DFT results

At the DFT (r2SCAN) level, rhombohedral Mg3Al4 (R-3m, rhombohedral) shows a nearest neighbours (Al–Al) of 2.69 Å and a nearest neighbours (Mg–Al) of 2.79 Å.
At the r2SCAN+rVV10 level, NaTlSrCl6 (P-31c) shows a calculated least direct gap of 2.73 eV and a calculated band gap with spin-orbit coupling of 2.74 eV.
According to r2SCAN+rVV10, monoclinic Hf3Te4 (C2/m, monoclinic) has a reflectance (450 nm) of 35 %, a reflectance (550 nm) of 32 %, a reflectance (633 nm) of 28 % and a reflectance (650 nm) of 29 %.
At the DFT (r2SCAN) level, Ca7Ga3N2 (Cmmm) shows a permittivity at 633 nm (ε1) of 3.8 and a permittivity at 633 nm (ε2) of 12.
At the DFT (r2SCAN) level, trigonal Rb2K6Au2O (P-31m, trigonal) shows a resistivity times mean free path along worst axis of 128 ×10⁻¹⁶ Ω m².
At the DFT (r2SCAN) level, MgZrNiRh (F-43m) shows a shear modulus of 27.9 GPa, a Young's modulus of 78.6 GPa, a Poisson ratio of 0.41, a density of 7.34 g/cm³, a hydrostatic bulk modulus of 144 GPa and a universal anisotropy index of 12.
At the r2SCAN+rVV10 level, orthorhombic BaHo2S4 (Pnma, orthorhombic) shows a volume of 25.1 Å³/atom.
At the r2SCAN+U level, triclinic Ca2Fe2Si5O14(OH) (P-1, triclinic) shows an energy of formation of -2.84 eV/atom.